{"formula": "trigonal MnPoI6", "sg": "No. 162", "xc": "r²SCAN+U+rVV10", "effective hole mass parallel to the ab plane [mₑ]": 1.5, "effective mass of holes in the c direction [mₑ]": 6.7}
{"formula": "cubic Mg5Pd10Si16", "sg": "No. 216", "xc": "r2SCAN", "modulus of rigidity (G) [GPa]": 65.7, "modulus of elasticity in tension [GPa]": 168, "Poisson coefficient": 0.28, "density ρ [g/cm3]": 5.46, "bulk modulus [GPa]": 125, "universal elastic anisotropy (AU)": 0.03}
{"formula": "monoclinic CsK(OH)I", "sg": "No. 11", "xc": "HSE06", "calculated minimum direct band gap [eV]": 4.61, "calculated SOC-corrected band gap [eV]": 4.46, "calculated SOC-corrected minimum direct gap [eV]": 4.46}
{"formula": "monoclinic Fe2As3Se", "sg": "No. 6", "xc": "r2SCAN", "single-crystal elastic constant C44 [GPa]": 82.3, "single-crystal elastic constant C55 [GPa]": 138, "single-crystal elastic constant C66 [GPa]": 130, "single-crystal elastic constant C15 [GPa]": 5.7, "single-crystal elastic constant C25 [GPa]": 3.0, "single-crystal elastic constant C35 [GPa]": 2.0}
{"formula": "La2Pd4ZnAs3", "sg": "P-4m2", "xc": "r2SCAN", "Zn quadrupolar coupling constant CQ (absolute value) [MHz]": 0.797, "highest NQR transition frequency for Zn [MHz]": 0.239}
{"formula": "rhombohedral CaBi2TiO6", "sg": "No. 146", "xc": "r2SCAN", "single-crystal elastic constant C11 [GPa]": 166, "single-crystal elastic constant C12 [GPa]": 125, "single-crystal elastic constant C13 [GPa]": 36.9, "single-crystal elastic constant C33 [GPa]": 93.8, "single-crystal elastic constant C44 [GPa]": 30.7, "single-crystal elastic constant C14 [GPa]": 6.2}
{"formula": "tetragonal V4Ru5Ge", "sg": "No. 123", "xc": "r2SCAN", "plasma energy ħω_p [eV]": 3.88, "vF,rms [×10⁵ m/s]": 2.99, "resistivity–mean free path product (ρλ) [×10⁻¹⁶ Ω m²]": 11.2, "plasma frequency along the direction where it is lowest [eV]": 2.13, "ωp,max [eV]": 4.50, "ρλ along the most favorable axis [×10⁻¹⁶ Ω m²]": 8.58}
{"formula": "tetragonal CuGaI4", "sg": "No. 82", "xc": "r²SCAN+rVV10", "effective hole mass parallel to the ab plane [mₑ]": 1.7, "effective mass of holes in the c direction [mₑ]": 1.6}